Calculated properties

| compound | symmetry | system | method | result |
|---|---|---|---|---|
| iron aluminum vanadium silicide (Fe₆Al₃VSi₂) | Cmmm | - | DFT-HSE06 | frequency of the lowest Γ-point optical mode (negative values denote imaginary frequencies) 218.5 cm^-1 |
| cesium indium scandium sulfide (Cs₂InScS₄) | P3̄m1 | at the lattice parameters of Rb₂InScS₄ | DFT-r2SCAN | frequency of the lowest Γ-point optical mode (negative values denote imaginary frequencies) 54.53 cm^-1; average electronic part of the relative permittivity 5.448; direction-averaged n(0) 2.334; ne − no -0.168 |